Calculated properties

Mg7Sc (Fm-3m), Hf substituting for Sc, 1 in 8; optPBE-vdW (remark: doubtful: it includes the strain energy of another functional's geometry); energy of substitution 0.67 eV
FeCo3 (R-3m); HSE; N(E) within ~0.2 eV of EF 0.336 states/eV per atom; spin polarization near the Fermi level -40.54 %; maximum site-projected spin moment 3.094 μ_B
La8Ge5As (I-4, #82), neutral C in an interstitial position (C_{i}), 28-atom simulation cell; r²SCAN; N(E) within ~0.4 eV of EF 0.549 states/eV per atom
La6AlCrO2 (Fm-3m); WC; N(E) within ~0.4 eV of EF 0.917 states/eV per atom; spin polarization near the Fermi level 0.69 %; maximum site-projected spin moment 4.422 μ_B
Pb3SnS4 (Pmn21, #31), neutral vacancy on the Pb sublattice (VPb) (site 1 of 2), 32 atoms per supercell, pure elements as reference; SevenNet-l3i5 (machine-learned potential); E_f 1.23 eV
RbCrSe2 (R-3m, #166), neutral Li in an interstitial position (Li_{i}), 28-atom simulation cell; GGA-PBEsol; total spin moment per cell 22 μ_B; maximum site-projected spin moment 3.099 μ_B
AlB2-type NbB2; PBEsol+DMFT; largest screened d-shell local moment in the paramagnetic phase 0.000 μ_B; largest instantaneous d-shell magnetic moment 1.678 μ_B
Ta2NiSi2 (C2/m, #12); LDA; N(E) within ~0.4 eV of EF 0.293 states/eV per atom
Pb7S2Se2Te3 (C2/m, #12), neutral Se on the S site (SeS), 42-atom simulation cell; HSE; mean radial shift ⟨Δr⟩ of the defect's first neighbours (negative if inward) 0.060 Å; greatest distance moved by any host atom 0.063 Å
GeFCl (P1, #1), neutral Ge self-interstitial (Ge_{i}), 36 atoms per supercell, pure elements as reference; r2SCAN+rVV10 (remark: doubtful: it includes the strain energy of another functional's geometry); E_f 1.98 eV
Sc6Sn2Si (P31m), Nb substituting for Sc (12-fold site), 1 in 18; optB88-vdW (remark: doubtful: it includes the strain energy of another functional's geometry); energy of substitution 0.61 eV
Pb2Ta15O32 (R-3, #148); r²SCAN; N(E) within ~0.4 eV of EF 0.146 states/eV per atom
Ca8Cu3Ni (Pm, #6); r²SCAN; N(E) within ~0.4 eV of EF 0.724 states/eV per atom; enthalpy of mixing ΔH_mix from the Pnma end members Ca2Ni and Ca2Cu 0.402 meV/atom
MgSc2Fe(110) slab (P4/mmm, #123), t_film = 4.4 Å; GGA-PBEsol; specific surface energy 1.34 J/m²
Ir6Zn5Ge (Cmmm, #65), neutral Ge on the Zn site (GeZn) (site 3 of 3), 36-atom simulation cell; MS-PBEl; N(E) within ~0.4 eV of EF 0.365 states/eV per atom
KN3(11-20) slab (R-3m, #166), t_film = 8.3 Å; GGA-PBEsol; E_vac − E_CBM 1.02 eV
ScZrSi (P31m, #157); r2SCAN+SOC; N(E) within ~0.4 eV of EF 0.992 states/eV per atom
Rh6Ni5Pt3 (Amm2, #38); GGA-PBEsol; average distance from Pt to its 12 nearest neighbors 2.639 Å
Cd2STe (Pmn21), (100) surface, 13.1 Å film; GGA-PBEsol; VBM depth below vacuum 5.58 eV
ScZr4N5(110) slab (I4/m, #87), t_film = 5.1 Å; LDA; N(E) within ~0.2 eV of EF 0.286 states/eV per atom
Hf3VAl2C2(11-20) slab (P3m1, #156), t_film = 6.3 Å; r²SCAN; specific surface energy 2.31 J/m²
KCl2 (C2/m), (010) surface, 6.5 Å film; r²SCAN; E_vac − E_CBM 3.20 eV
MnNi2Ga3(110) slab (P4/mmm, #123), t_film = 7.7 Å; r²SCAN; average nearest-neighbour interatomic distance 2.467 Å; slab thickness between the outermost nuclei 6.387 Å; shortest interatomic distance 2.360 Å
Ni6In2N(111) slab (Fm-3m, #225), t_film = 4.3 Å; N12; N(E) within ~0.2 eV of EF 0.922 states/eV per atom
ordered AgCd0.5Zn1.5GaS4 (P1, #1), Te-on-S substitution (TeS) (site 2 of 8), 1 out of 16; MACE-MPA-0 (machine-learned potential); energy of substitution 0.90 eV
ordered InSe0.5S0.5(100) slab (Pmn21, #31), t_film = 10.1 Å; r²SCAN; specific surface energy 0.56 J/m²
Cs4RuO4(010) slab (C2/m, #12), t_film = 9.9 Å; HISS; calculated E_gap 2.30 eV
CoNi4(110) slab (I4/m, #87), t_film = 7.8 Å; HISS (remark: doubtful: it includes the strain energy of another functional's geometry); specific surface energy 1.30 J/m²
MgGa2GeO6(100) slab (C2/c, #15), t_film = 8.3 Å; r2SCAN+D3(BJ); VBM depth below vacuum 7.73 eV
PtPd3Ni4 (C2/m), Zn substituting for Pd (next to 8 Ni and 4 Pd), 1 in 12; BEEF-vdW (remark: doubtful: the average over energy may be far from the value at the Fermi level itself, and can even change the other way); spin polarization near the Fermi level -54.11 %
AgGaTe2 (R3m), neutral Ga vacancy, 28-atom cell, from the pure elements; MACE-MPA-0 (machine-learned potential); E_f 0.85 eV
Ti3Ru2Sn3 (P-62m), (10-10) surface, 18.8 Å film; AM05; N(E) within ~0.2 eV of EF 0.620 states/eV per atom